- MoCo$_{2}$Al in #123, neutral Mo vacancy defect (Vac$_{Mo}$), 32-atom host supercell, chemical potentials taken from the elemental phases: PET-OMat-S (machine-learned potential) formation enthalpy 3.0 eV
- LaThPt$_{4}$Si$_{4}$ in #12, neutral Si vacancy defect (Vac$_{Si}$) (site 2 of 2), 30-atom host supercell, chemical potentials taken from the elemental phases: HSE06 (remark: doubtful: it includes the strain energy of another functional's geometry) formation enthalpy 2.3 eV
- WTi$_{3}$O$_{8}$ in #71, neutral O vacancy defect (Vac$_{O}$) (site 1 of 3), 36-atom host supercell, chemical potentials taken from the elemental phases: rMS-RPBEl (remark: doubtful: it includes the strain energy of another functional's geometry) formation enthalpy 5.3 eV
- Pt2S3 in R-3m, neutral Pt vacancy (3-fold site), 40-atom cell, Pt-rich: r2SCAN (remark: doubtful: it includes the strain energy of another functional's geometry) formation enthalpy 2.5 eV
- Pd$_{3}$Al in #127, neutral Pd vacancy defect (Vac$_{Pd}$) (site 2 of 3), 32-atom host supercell, Al-rich regime: PBEsol (remark: doubtful: a label or description may not fit the structure that was computed) formation enthalpy 0.8 eV
- Mg$_{2}$Zn$_{5}$Te$_{7}$ in #44, neutral Te vacancy defect (Vac$_{Te}$) (site 2 of 4), 28-atom host supercell, chemical potentials taken from the elemental phases: SevenNet-0+D3(BJ) (machine-learned potential) formation enthalpy 3.0 eV
- NbPt6Sn in P4/mmm, neutral Pt-on-Nb antisite, 32-atom cell, from the pure elements: MS-B86bl (remark: doubtful: it includes the strain energy of another functional's geometry) formation enthalpy 2.1 eV
- Zr2Pt3Se10 in P-3m1, neutral Zr vacancy, 45-atom cell, from the pure elements: HSE06+D3(BJ) (remark: doubtful: it includes the strain energy of another functional's geometry) formation enthalpy 8.7 eV
- Pb2CdSSe2 in Imm2, neutral Cd interstitial, 30-atom cell, from the pure elements: r2SCAN formation enthalpy 2.0 eV
- K$_{4}$Hf$_{5}$O$_{12}$ in #164, neutral O vacancy defect (Vac$_{O}$) (3-fold site), 42-atom host supercell, chemical potentials taken from the elemental phases: r2SCAN (remark: doubtful) formation enthalpy 6.7 eV
- BiSb$_{5}$SeTe$_{8}$ in #1, neutral Te vacancy defect (Vac$_{Te}$) (site 8 of 8), 30-atom host supercell, chemical potentials taken from the elemental phases: revTPSS (remark: doubtful: it includes the strain energy of another functional's geometry) formation enthalpy 1.7 eV
- In$_{5}$As$_{3}$S$_{3}$ in #6, neutral As vacancy defect (Vac$_{As}$) (site 2 of 2), 33-atom host supercell, chemical potentials taken from the elemental phases: PBEsol formation enthalpy 2.2 eV